{"formula": "Hf₃SnO₈", "sg": "No. 3", "case": "hafnium vacancy, under growth conditions most conducive to the defect, on the 1a site at (0, 0, 0)", "xc": "r²SCAN with HSE06 band edges", "formation energy (charge +4, Fermi level at VBM) [eV]": 3.31}
{"formula": "BaSrMgSi2O7", "sg": "P21", "case": "La on Ba's site, in the growth that favours it most", "xc": "r²SCAN with HSE06 band edges", "remark": "further charges may be stable", "formation energy (charge +1, Fermi level at VBM) [eV]": -3.98}
{"formula": "Ca₃HfZr₂N₆", "sg": "No. 12", "case": "zirconium on the hafnium site, in the growth environment that most promotes this defect", "xc": "r²SCAN with HSE06 band edges", "formation energy (charge 0, Fermi level at VBM) [eV]": -0.01}
{"formula": "ZnAlON", "sg": "No. 26", "case": "fluorine replacing oxygen, atomic chemical potentials pinned by the products of host decomposition", "xc": "r²SCAN with HSE06 band edges", "formation energy (charge +1, Fermi level at VBM) [eV]": -1.11}
{"formula": "Sc2S3", "sg": "C2/m", "case": "Mn on Sc's site, site 2a at 0 0 0, in the growth that favours it most", "xc": "r²SCAN with HSE06 band edges", "formation energy (charge +1, Fermi level at VBM) [eV]": 0.00, "formation energy (charge 0, Fermi level at VBM) [eV]": 0.27}
{"formula": "HfO2", "sg": "Pca21", "case": "Ru on Hf's site, in the growth that favours it most", "xc": "r²SCAN with HSE06 band edges", "formation energy (charge -4, Fermi level at VBM) [eV]": 17.64}
{"formula": "CaAg2O4", "sg": "I41/a", "case": "interstitial O, in equilibrium with the phases into which the crystal would decompose", "xc": "r²SCAN with HSE06 band edges", "formation energy (charge +1, Fermi level at VBM) [eV]": 1.00}
{"formula": "monoclinic YAM", "case": "oxygen self-interstitial, in the growth environment that most promotes this defect", "xc": "r²SCAN with HSE06 band edges", "remark": "further charges may be stable", "formation energy (charge +2, Fermi level at VBM) [eV]": 0.13, "formation energy (charge +1, Fermi level at VBM) [eV]": 0.59}
{"formula": "Ga₃O₃(PO₄)", "sg": "No. 160", "case": "aluminum replacing gallium, in the growth environment that most promotes this defect", "xc": "r²SCAN with HSE06 band edges", "formation energy (charge +1, Fermi level at VBM) [eV]": -0.85, "formation energy (charge 0, Fermi level at VBM) [eV]": 0.25}
{"formula": "Bi2ZnZrO6", "sg": "R3", "case": "Nb on Zr's site, in the growth that favours it most", "xc": "r²SCAN with HSE06 band edges", "formation energy (charge +1, Fermi level at VBM) [eV]": -2.59}
{"formula": "barium calcium tungstate", "sg": "No. 87", "case": "calcium on the barium site, in the growth environment that most promotes this defect", "xc": "r²SCAN with HSE06 band edges", "formation energy (charge +1, Fermi level at VBM) [eV]": -0.04, "formation energy (charge 0, Fermi level at VBM) [eV]": 0.82}
{"formula": "double perovskite barium magnesium tungstate", "case": "niobium replacing tungsten, in the growth environment that most promotes this defect", "xc": "r²SCAN with HSE06 band edges", "formation energy (charge 0, Fermi level at VBM) [eV]": 0.98, "formation energy (charge -1, Fermi level at VBM) [eV]": 2.00}
{"formula": "layered perovskite Ca₃Ti₂O₇", "case": "chlorine replacing oxygen, Wyckoff site 8b, x = 0.2, y = 0.19, z = 0.52, growth conditions minimizing the defect formation energy", "xc": "r²SCAN with HSE06 band edges", "remark": "further charges may be stable", "formation energy (charge 0, Fermi level at VBM) [eV]": 1.21}
{"formula": "SrSb₂F₁₂", "sg": "No. 2", "case": "silicon replacing antimony, in the growth environment that most promotes this defect", "xc": "r²SCAN+rVV10 with HSE06 band edges", "remark": "further charges may be stable", "formation energy (charge 0, Fermi level at VBM) [eV]": 0.44, "formation energy (charge -1, Fermi level at VBM) [eV]": 4.56}
{"formula": "α-PbO2-type germanium dioxide", "case": "carbon replacing oxygen, in the growth environment that most promotes this defect", "xc": "r²SCAN with HSE06 band edges", "formation energy (charge +4, Fermi level at VBM) [eV]": -3.33, "formation energy (charge +3, Fermi level at VBM) [eV]": -1.63, "formation energy (charge +2, Fermi level at VBM) [eV]": -0.02}
{"formula": "Al₃O₃N", "sg": "No. 166", "case": "gadolinium replacing aluminum, Wyckoff 6c, x = 0, y = 0, z = 0.37, in the chemical potential limit that most favors the defect", "xc": "r²SCAN with HSE06 band edges", "formation energy (charge +1, Fermi level at VBM) [eV]": 1.35, "formation energy (charge 0, Fermi level at VBM) [eV]": 2.42, "formation energy (charge -1, Fermi level at VBM) [eV]": 8.86}
{"formula": "columbite-type tin dioxide", "case": "nitrogen replacing oxygen, in the growth environment that most promotes this defect", "xc": "r²SCAN with HSE06 band edges", "formation energy (charge +2, Fermi level at VBM) [eV]": -0.04}
{"formula": "CuInW2O8", "sg": "C2/c", "case": "Gd on In's site, in the growth that favours it most", "xc": "r²SCAN with HSE06 band edges", "formation energy (charge 0, Fermi level at VBM) [eV]": 0.49}
{"formula": "TmAcWO₆", "sg": "No. 149", "case": "thulium on the tungsten site, in the growth environment that most promotes this defect", "xc": "r²SCAN with HSE06 band edges", "formation energy (charge -1, Fermi level at VBM) [eV]": 6.33, "formation energy (charge -2, Fermi level at VBM) [eV]": 7.99, "formation energy (charge -3, Fermi level at VBM) [eV]": 9.69}
{"formula": "delta′-SrSiO3", "sg": "P21/c", "case": "Mn on Sr's site, site 4e at 0.26 0.59 0.34, in the growth that favours it most", "xc": "r²SCAN with HSE06 band edges", "remark": "further charges may be stable", "formation energy (charge +2, Fermi level at VBM) [eV]": -1.22, "formation energy (charge +1, Fermi level at VBM) [eV]": -0.78, "formation energy (charge 0, Fermi level at VBM) [eV]": 1.09}
{"formula": "In₃AlN₄", "sg": "No. 8", "case": "indium self-interstitial, atomic chemical potentials pinned by the products of host decomposition", "xc": "r²SCAN with HSE06 band edges", "remark": "further charges may be stable", "formation energy (charge +3, Fermi level at VBM) [eV]": -0.10, "formation energy (charge +2, Fermi level at VBM) [eV]": 1.21, "formation energy (charge +1, Fermi level at VBM) [eV]": 2.56, "formation energy (charge 0, Fermi level at VBM) [eV]": 3.96}
{"formula": "Hf₃GeO₈", "sg": "No. 215", "case": "chromium replacing hafnium, in the growth environment that most promotes this defect", "xc": "r²SCAN with HSE06 band edges", "formation energy (charge +2, Fermi level at VBM) [eV]": -0.91, "formation energy (charge +1, Fermi level at VBM) [eV]": 0.04, "formation energy (charge 0, Fermi level at VBM) [eV]": 1.77, "formation energy (charge -1, Fermi level at VBM) [eV]": 4.06, "formation energy (charge -2, Fermi level at VBM) [eV]": 8.54, "formation energy (charge -3, Fermi level at VBM) [eV]": 14.55}
{"formula": "ilmenite-type TiSnO3", "sg": "R-3", "case": "interstitial Sn, in the growth that favours it most", "xc": "r²SCAN+rVV10 with HSE06 band edges", "remark": "further charges may be stable", "formation energy (charge +2, Fermi level at VBM) [eV]": -0.25}
{"formula": "coesite (silica)", "case": "iron replacing silicon, Wyckoff position 8f (0.22, 0.41, 0.46), at the chemical potential limit most favorable to the defect", "xc": "r²SCAN with HSE06 band edges", "formation energy (charge +1, Fermi level at VBM) [eV]": 0.93}